At the DFT (PBEsol) level, the point defect Ta_Sc in tetragonal Pd8Sc2Te in P4/mmm, no. 123 (on 1 of 6 sublattice sites) shows an average DOS within approximately ±0.4 eV of the Fermi level of 0.276 states/eV per atom.